Computed values

substrate-free ZrO<sub>2</sub> film with a thickness of 6 cation layers, cut parallel to the (001) plane of the polar Pca21 crystal, c as the polar axis, 1×2 supercell of area 53 Å², positive and negative faces capped with 2 OH⁻ and 2 H⁺ respectively, 1 Zr replaced by Hf in the cation layer nearest the positive face | r2SCAN+rVV10 (remark: not checked against measurements) | average effective coordination number of Hf 5.7 | average bond length around hafnium 2.078 Å | avg. Hf partial charge (Bader) 2.62 e | average change in the vectors between bonded atoms far from any dopant 0.00 Å